DFT results

Task: estimate the r2SCAN meta-GGA result for amorphous nickel-tantalum-boron alloy (82 at.% Ni, 10 at.% Ta and 8 at.% B) (remark: a learned potential made the glass).
Answer: mass density ρm 10.20 g/cm3, average atomic coordination 12.0, mean bond distance 2.474 Å and E_form -0.0560 eV per atom

Q: What does r2SCAN+rVV10 give for amorphous Ge42Se31Te27 (remark: a learned potential made the glass)?
A: The mass density ρm is 5.006 g/cm3, the modulus of elasticity in tension is 23.8 GPa, the average atomic coordination is 2.85, the mean bond distance is 2.554 Å and the E_form is -0.0621 eV per atom.

Task: estimate the r2SCAN+rVV10 result for a-Si22.1P5.2Ti5.2O67.5 (remark: a learned potential made the glass).
Answer: mass density ρm 2.400 g/cm3, modulus of elasticity in tension 64.0 GPa, mean cation coordination number 4.12, mean bond distance 1.650 Å and E_form -2.88 eV per atom

Task: estimate the r2SCAN meta-GGA result for amorphous cobalt-iron-niobium-boron alloy (61 at.% Co, 20 at.% Fe, 13 at.% Nb and 6 at.% B) (remark: a learned potential made the glass).
Answer: mass density ρm 8.486 g/cm3, average atomic coordination 12.4, mean bond distance 2.559 Å and E_form 0.0502 eV per atom

Task: estimate the r2SCAN+rVV10 result for a-ITO (In:Sn = 63:37) (remark: a learned potential made the glass).
Answer: mass density ρm 6.773 g/cm3, modulus of elasticity in tension 119 GPa, mean cation coordination number 5.71, mean bond distance 2.123 Å and E_form -1.78 eV per atom

Task: estimate the r2SCAN meta-GGA result for amorphous Fe70P21Cr9 (remark: a learned potential made the glass).
Answer: mass density ρm 6.969 g/cm3, average atomic coordination 12.2, mean bond distance 2.568 Å and E_form -0.0893 eV per atom

Q: What does r2SCAN+rVV10 give for a-Hf31.4Y5.1O49.5N14 (remark: a learned potential made the glass)?
A: The mass density ρm is 9.256 g/cm3, the modulus of elasticity in tension is 160 GPa, the mean cation coordination number is 6.22, the mean bond distance is 2.153 Å and the E_form is -3.28 eV per atom.

Task: estimate the r2SCAN+rVV10 result for a-Zr15.5Al11.8Bi9.6O63.1 (remark: a learned potential made the glass).
Answer: mass density ρm 5.887 g/cm3, modulus of elasticity in tension 102 GPa, mean cation coordination number 5.57, mean bond distance 2.096 Å and E_form -2.95 eV per atom

Task: estimate the r2SCAN+rVV10 result for a-Sn12.6Zn11.1Hf7.3In7.3O61.8 (remark: a learned potential made the glass).
Answer: mass density ρm 7.123 g/cm3, modulus of elasticity in tension 118 GPa, mean cation coordination number 5.49, mean bond distance 2.078 Å and E_form -2.14 eV per atom

Q: What does r2SCAN+rVV10 give for a-La21.4Sc13.6Al10.5O27.3N27.3 (remark: a learned potential made the glass)?
A: The mass density ρm is 5.152 g/cm3, the modulus of elasticity in tension is 94.6 GPa, the mean cation coordination number is 5.34, the mean bond distance is 2.295 Å and the E_form is -2.52 eV per atom.

Task: estimate the r2SCAN+rVV10 result for a-La13.7Sc8.9Ti8.5Zr5.9O62.9 (remark: a learned potential made the glass).
Answer: mass density ρm 5.190 g/cm3, modulus of elasticity in tension 117 GPa, mean cation coordination number 6.39, mean bond distance 2.244 Å and E_form -3.69 eV per atom

Q: What does r2SCAN+rVV10 give for a-La17.4Al15.1Hf6.2O61.2 (remark: a learned potential made the glass)?
A: The mass density ρm is 5.801 g/cm3, the modulus of elasticity in tension is 103 GPa, the mean cation coordination number is 5.75, the mean bond distance is 2.224 Å and the E_form is -3.57 eV per atom.

Q: What does r2SCAN+rVV10 give for amorphous Sc-doped Ta2O5 (11 cation % Sc) (remark: a learned potential made the glass)?
A: The mass density ρm is 7.288 g/cm3, the modulus of elasticity in tension is 96.1 GPa, the mean cation coordination number is 5.77, the mean bond distance is 1.983 Å and the E_form is -3.09 eV per atom.

Q: What does r2SCAN+rVV10 give for amorphous Hf67Zr33 oxynitride with 48% N (remark: a learned potential made the glass)?
A: The mass density ρm is 8.655 g/cm3, the modulus of elasticity in tension is 169 GPa, the mean cation coordination number is 5.99, the mean bond distance is 2.149 Å and the E_form is -2.72 eV per atom.

Task: estimate the r2SCAN+rVV10 result for a-(Hf0.71Si0.16Zr0.13)O2 (remark: a learned potential made the glass).
Answer: mass density ρm 7.645 g/cm3, modulus of elasticity in tension 120 GPa, mean cation coordination number 5.91, mean bond distance 2.054 Å and E_form -3.57 eV per atom

Q: What does r2SCAN+rVV10 give for amorphous Si63Mg37 oxynitride with 55% N (remark: a learned potential made the glass)?
A: The mass density ρm is 2.865 g/cm3, the modulus of elasticity in tension is 153 GPa, the mean cation coordination number is 4.23, the mean bond distance is 1.858 Å and the E_form is -1.92 eV per atom.

Task: estimate the r2SCAN+rVV10 result for a-Si17.3Ge10Al7.3O65.5 (remark: a learned potential made the glass).
Answer: mass density ρm 2.758 g/cm3, modulus of elasticity in tension 60.0 GPa, mean cation coordination number 4.06, mean bond distance 1.689 Å and E_form -2.61 eV per atom

Q: What does r2SCAN+rVV10 give for a-Si32.9B3.7O47.6N15.9 (remark: a learned potential made the glass)?
A: The mass density ρm is 2.353 g/cm3, the modulus of elasticity in tension is 95.7 GPa, the mean cation coordination number is 3.86, the mean bond distance is 1.639 Å and the E_form is -2.35 eV per atom.

Q: What does r2SCAN+rVV10 give for amorphous Ga46In35Zn19 oxide (remark: a learned potential made the glass)?
A: The mass density ρm is 5.913 g/cm3, the modulus of elasticity in tension is 101 GPa, the mean cation coordination number is 4.87, the mean bond distance is 2.014 Å and the E_form is -1.85 eV per atom.

Q: What does r2SCAN meta-GGA give for amorphous nickel-boron alloy (81 at.% Ni and 19 at.% B) (remark: a learned potential made the glass)?
A: The mass density ρm is 8.480 g/cm3, the average atomic coordination is 11.9, the mean bond distance is 2.379 Å and the E_form is -0.0373 eV per atom.

Task: estimate the r2SCAN+rVV10 result for amorphous arsenic-selenium (5 at.% As and 95 at.% Se) (remark: a learned potential made the glass).
Answer: mass density ρm 4.213 g/cm3, modulus of elasticity in tension 11.5 GPa, average atomic coordination 2.04, mean bond distance 2.365 Å and E_form 0.0782 eV per atom

Task: estimate the r2SCAN+rVV10 result for amorphous antimony-tellurium-selenium (32 at.% Sb, 28 at.% Te and 40 at.% Se) (remark: a learned potential made the glass).
Answer: mass density ρm 5.476 g/cm3, modulus of elasticity in tension 20.0 GPa, mean bond distance 2.719 Å and E_form -0.0924 eV per atom

Q: What does r2SCAN+rVV10 give for a-Si28Al6.1B3.8O44.7N17.4 (remark: a learned potential made the glass)?
A: The mass density ρm is 2.530 g/cm3, the modulus of elasticity in tension is 111 GPa, the mean cation coordination number is 3.86, the mean bond distance is 1.664 Å and the E_form is -2.32 eV per atom.

Task: estimate the r2SCAN meta-GGA result for amorphous tungsten-molybdenum-nitrogen (61 at.% W, 14 at.% Mo and 25 at.% N) (remark: a learned potential made the glass).
Answer: mass density ρm 15.30 g/cm3, average atomic coordination 10.4, mean bond distance 2.714 Å and E_form 0.131 eV per atom